{"formula": "PtPdMg2", "sg": "C2/m", "case": "(010) surface, 9.0 Å film", "xc": "PBE", "⟨dNN⟩ [Å]": 2.670, "film thickness (nucleus to nucleus) [Å]": 8.031, "minimum nearest-neighbour distance [Å]": 2.567}
{"formula": "(110) TiSnO4 surface", "sg": "I4_1md", "case": "7.1 Å slab", "xc": "rVV10", "IP [eV]": 7.94}
{"formula": "Al8LaK", "sg": "C2/m", "xc": "PBE", "lattice parameter a [Å]": 12.17, "lattice parameter b [Å]": 4.428, "cell length c [Å]": 8.860}
{"formula": "(111) AuCu3-type In3Sc surface", "case": "7.7 Å slab", "xc": "WC", "remark": "doubtful: it includes the strain energy of another functional's geometry", "surface energy per unit area [J/m^2]": 0.80}
{"formula": "GeSiO4", "sg": "C2", "xc": "PBE", "remark": "doubtful", "reciprocal of the direction-averaged inverse hole effective mass [m0]": 4.988}
{"formula": "Ga4BAs5", "sg": "R3m", "xc": "GFN1-xTB (tight binding)", "volume per atom [Å3/atom]": 22.1}
{"formula": "Ti3ZrSi8", "sg": "Amm2", "case": "Sb dopant on a Si site (Sb(Si)) (next to 4 Si and 4 Ti), 1 in every 24 substituted", "xc": "r2SCAN", "density of states N(E) averaged over approximately EF ± 0.4 eV [states/eV per atom]": 0.306}
{"formula": "Cu4SO", "sg": "P-43m", "xc": "MACE-MPA-0 (machine-learned potential)", "volume per atom [Å3/atom]": 16.5}